According to WC, Co₂YGeAs (Fmm2, orthorhombic) has a net magnetic moment μ of 0.26 Bohr magnetons per atom.
According to LDA (VWN), ordered Cd₀.₅Hg₀.₅Se (P4/mmm, tetragonal) has a density of electronic states g(E) within roughly 0.2 eV on either side of the Fermi level of 0.364 states/eV per atom and a ⟨vF⟩ of 6.034 10⁵ m/s.
According to PBEsol, BeZn2S3 (Imm2) (at 3 GPa) has a total (electronic + ionic) dielectric constant of 8.3.
According to r2SCAN, ordered Sn₀.₁₂₅Si₀.₈₇₅ (R3, rhombohedral) has a V/N of 19.7 Å³/atom.
According to r2SCAN, BaCaN4 (C2) (-3% biaxial strain in the (001) plane) has a density of electronic states g(E) within roughly 0.2 eV on either side of the Fermi level of 0.454 states/eV per atom, a strain energy of 8.600 meV per atom and a mean biaxial stress (tension positive) of -2.963 GPa.
At the r2SCAN level, VK₂I₃F (Immm, orthorhombic) shows a calculated bandgap of 1.01 eV.
At the PBEsol level, Sn₃Mg₂ (R3̄m, rhombohedral) (at the lattice parameters of Mg₂In₃) shows an average nearest-neighbor distance ⟨dNN⟩ of 3.049 Å and an average nearest-neighbor distance at the 12-coordinate Sn site of 3.233 Å.
According to r2SCAN50, As₄Se₅ (P2₁/m, monoclinic) (under 3 GPa) has a calculated bandgap of 3.51 eV.